Computed values

Ti4SiN3 (P63/mmc) by DFT (r2SCAN) => shear modulus 149 GPa, Young's modulus 368 GPa
RbNi2B2 (Cmcm) by DFT (r2SCAN) => shear modulus 34 GPa, Young's modulus 87 GPa
Mg15V2O18 (C2/m) by r²SCAN+U => shear modulus 127 GPa, Young's modulus 303 GPa
ordered Ba0.25Ca0.75O2 (P2/c) by DFT (r2SCAN) => shear modulus 44 GPa, Young's modulus 113 GPa
RbHfAsS (Pmmn) by DFT (r2SCAN) => shear modulus 13 GPa, Young's modulus 35 GPa
SnWO4 (Pnna) by DFT (r2SCAN) => shear modulus 44 GPa, Young's modulus 111 GPa
ZrTi4MoO13 (C2/m) by r²SCAN+rVV10 => shear modulus 55 GPa, Young's modulus 144 GPa
ZnGeO3 (Pnma) by DFT (r2SCAN) => shear modulus 117 GPa, Young's modulus 302 GPa
K4Zn3H2F8 (I4/mmm) by DFT (r2SCAN) => shear modulus 24 GPa, Young's modulus 62 GPa
KTi5TaSi10As2 (Imm2) by DFT (r2SCAN) => shear modulus 61 GPa, Young's modulus 153 GPa
La2Ir2O7 (Pnnm) by DFT (r2SCAN) => shear modulus 69 GPa, Young's modulus 181 GPa
Be7Al2P2S4Cl6 (C222) by r²SCAN+rVV10 => shear modulus 26 GPa, Young's modulus 62 GPa